Simulation summary

MgF$_{2}$(100)/ZrCoBi(110) heterojunction by r2SCAN+rVV10 with HSE06 band edges -> valence-band edge of the film above that of the substrate -6.66 eV, conduction-band edge of the film above that of the substrate 1.67 eV
GaAs(110) on top of YScO$_{3}$(100), lattice match 2 by r2SCAN+rVV10 -> work of separation 1.29 J/m², d$_{min}$ (film–substrate) 1.93 Å, dipole-induced potential shift at the interface 1.27 eV